Calculated properties

Ho5ZnIn4 (P4/mmm)
functional: DFT (r2SCAN)
density: 8.98 g/cm³
energy above competing phases: 6 meV/atom
states at Fermi level: 0.45 per eV per atom

orthorhombic Zr$_3$TaSi$_2$ (Fmm2)
functional: DFT (r2SCAN)
density: 7.70 g/cm³
energy above competing phases: 44 meV/atom
cohesive energy: 6.49 eV/atom
states at Fermi level: 0.41 per eV per atom

Ag2CdSiTe4 (I-42m)
functional: r²SCAN+rVV10
density: 5.80 g/cm³
energy above competing phases: 12 meV/atom
cohesive energy: 2.97 eV/atom

orthorhombic BiScO$_4$ (Cmmm)
functional: DFT (r2SCAN)
density: 6.83 g/cm³
energy above competing phases: 24 meV/atom
cohesive energy: 5.06 eV/atom

MnFeB2 (Amm2)
functional: DFT (r2SCAN)
density: 6.62 g/cm³
energy above competing phases: -13 meV/atom
cohesive energy: 5.44 eV/atom
states at Fermi level: 0.35 per eV per atom

triclinic Be$_8$CoAl$_8$Si$_7$N$_{24}$ (P1)
functional: PBE0
density: 3.36 g/cm³
energy above competing phases: 93 meV/atom

Ge2TeSe (R-3m)
functional: DFT (r2SCAN)
density: 5.99 g/cm³
energy above competing phases: 97 meV/atom
cohesive energy: 3.19 eV/atom

TlSbTe2 (R-3m)
functional: r²SCAN+rVV10
density: 7.25 g/cm³
energy above competing phases: -24 meV/atom
cohesive energy: 2.78 eV/atom
lab value: density 7.26 g/cm³

LiPd6As (P4/mmm)
functional: DFT (r2SCAN)
density: 10.18 g/cm³
energy above competing phases: 134 meV/atom
cohesive energy: 3.85 eV/atom
states at Fermi level: 0.83 per eV per atom

tetragonal Ta$_4$CoNi (I422)
functional: DFT (r2SCAN)
density: 15.15 g/cm³
energy above competing phases: -3 meV/atom
cohesive energy: 7.09 eV/atom
states at Fermi level: 0.96 per eV per atom

tetragonal CaCu$_2$O$_4$ (I4$_1$/a)
functional: DFT (r2SCAN)
density: 5.02 g/cm³
cohesive energy: 4.54 eV/atom

cubic AuF (Fm$\bar{3}$m)
functional: DFT (r2SCAN)
density: 11.61 g/cm³
cohesive energy: 2.40 eV/atom
states at Fermi level: 0.842 per eV per atom

Ni25Si9 (P-3)
functional: DFT (LDA)
density: 8.16 g/cm³
energy above competing phases: 23 meV/atom
states at Fermi level: 0.55 per eV per atom

calcium ferrite-type CaAl$_2$O$_4$
functional: DFT (r2SCAN)
density: 3.99 g/cm³
energy above competing phases: 32 meV/atom
cohesive energy: 6.24 eV/atom
lab value: CaAl2O4 (monoclinic, P21/c): density 2.95 g/cm³

monoclinic Sr$_8$V$_6$O$_{19}$ (C2/m)
functional: DFT (r2SCAN)
density: 5.25 g/cm³
energy above competing phases: 12 meV/atom
cohesive energy: 5.91 eV/atom
states at Fermi level: 0.24 per eV per atom

hexagonal FeWN$_2$ (P6$_3$/mmc)
functional: DFT (r2SCAN)
density: 11.33 g/cm³
energy above competing phases: -9 meV/atom
cohesive energy: 5.95 eV/atom
states at Fermi level: 0.34 per eV per atom